First-principles data

Q: What does r2SCAN+rVV10 give for AuSiNS (P2₁/c)?
A: The average volume per atom is 16.8 Å3/atom.

Q: What does r2SCAN meta-GGA give for Sc2NbO5 (C2/m)?
A: The average volume per atom is 13.2 Å3/atom.

Q: What does r2SCAN+rVV10 give for molybdenum manganese antimonide (MoMnSb₂) (P3m1)?
A: The average volume per atom is 22.4 Å3/atom.

Task: estimate the r2SCAN meta-GGA result for cobalt ruthenium oxide (CoRu₃₄O₂) (P3̄m1).
Answer: average volume per atom 13.1 Å3/atom

Task: estimate the r2SCAN meta-GGA result for Ta3Cu (Pm-3n).
Answer: average volume per atom 16.6 Å3/atom

Q: What does r2SCAN meta-GGA give for Fe₂GeAs₃ (P2₁)?
A: The average volume per atom is 15.5 Å3/atom.

Task: estimate the r2SCAN meta-GGA result for indium zirconium titanium nitride (InZr₂TiN₅) (P6₃/mmc).
Answer: average volume per atom 13.6 Å3/atom

Q: What does r2SCAN+rVV10 give for strontium lead selenide (SrPb₃Se₄) (Pm3̄m)?
A: The average volume per atom is 29.3 Å3/atom.

Q: What does r2SCAN meta-GGA give for Sc4Co2Pd5Sn4 (P-42m)?
A: The average volume per atom is 17.8 Å3/atom.

Task: estimate the DFT (PBEsol) result for kappa-Fe₃AlC (Pm3̄m).
Answer: average volume per atom 10.1 Å3/atom

Task: estimate the r2SCAN+rVV10 result for FrDy2AlO5 (R32).
Answer: average volume per atom 15.4 Å3/atom

Task: estimate the r2SCAN meta-GGA result for La3CuO4N (C2/m).
Answer: average volume per atom 15.2 Å3/atom

Task: estimate the r2SCAN meta-GGA result for copper hafnium oxide (Cu₃HfO₅) (P2₁).
Answer: average volume per atom 11.0 Å3/atom

Task: estimate the r2SCAN meta-GGA result for calcium manganese nitride (CaMn₂N₂) (P3̄m1).
Answer: average volume per atom 12.6 Å3/atom

Task: estimate the r2SCAN+U result for Ba₂SrY₂Cu₂PtO₁₀ (C2/m).
Answer: average volume per atom 14.0 Å3/atom

Task: estimate the r2SCAN+U result for manganese thorium oxide (Mn₂ThO₆) (P3̄1m).
Answer: average volume per atom 11.8 Å3/atom